Computed values

MS2 gives lutetium aluminum garnet (Lu3Al5O12) (Ia-3d, no. 230) (remark: doubtful: it includes the strain energy of another functional's geometry) an E_f of -3.46 eV atom⁻¹.

r²SCAN+SOC predicts that CaAuBi (F-43m, no. 216) has an E_f of -0.80 eV atom⁻¹.

GGA-PBEsol predicts that Ba3RuN3 (P63/m) has an E_f of -0.57 eV atom⁻¹.

GGA-PBEsol gives Ta6Fe7 mu phase an E_f of -0.25 eV atom⁻¹.

GGA-PBEsol predicts that AlIn3SbTe3 (Immm) has an E_f of -0.21 eV atom⁻¹.

r²SCAN+rVV10 gives CaNiIn4 (Cmcm, no. 63) an E_f of -0.38 eV atom⁻¹.

HSE gives Hf4AlC2Te (P-6m2, no. 187) (remark: doubtful: it includes the strain energy of another functional's geometry) an E_f of -0.85 eV atom⁻¹.

r²SCAN+rVV10 gives Cd5HgS2Se4 (P3, no. 143) an E_f of -0.67 eV atom⁻¹.

GGA-PBEsol predicts that Pt2AgGa2 (P4/mbm, no. 127) has an E_f of -0.49 eV atom⁻¹.

r²SCAN predicts that Pt4Zn2CdAl (Amm2, no. 38) has an E_f of -0.64 eV atom⁻¹.

vdW-DF3-opt2 gives W4S6TeSe (Pm, no. 6) (remark: doubtful: it includes the strain energy of another functional's geometry) an E_f of -0.78 eV atom⁻¹.

GGA-PBEsol gives Co3IrAlGa3 (Pmmm, no. 47) an E_f of -0.40 eV atom⁻¹.

GGA-PBEsol predicts that Ti2Mo5CrN8 (P3m1, no. 156) has an E_f of -0.85 eV atom⁻¹.

GGA-PBEsol predicts that Zn3Cd5S8 (Cm, no. 8) has an E_f of -0.68 eV atom⁻¹.

PET-OMAD-S (machine-learned potential) predicts that Mg2CdHgTe3Se (P1, no. 1) has an E_f of -0.59 eV atom⁻¹.

GGA-PBEsol predicts that NiSnBi (R-3m, no. 166) has an E_f of -0.11 eV atom⁻¹.